DFT results

formula  symmetry  functional  result
TlCu3S2  C2/m  r²SCAN+rVV10  shear modulus μ 20 GPa; Young's modulus 54 GPa
Bi4 F6 S3  I-43d, #220  r2SCAN meta-GGA  formation energy from the elements -1.51 eV/atom
Mg1 O4 Rb2 Sn1  I-4, #82  HSE06 hybrid DFT  formation energy from the elements -1.84 eV/atom
Fe1 O10 Ta1 Ti3  Imma, #74  HSE06 hybrid DFT  average volume per atom 11.8 Å^3/atom